formula, space group, functional, energy of formation [eV/atom]
KAgGa2S4, "I-42m, no. 121", mBEEF, -0.76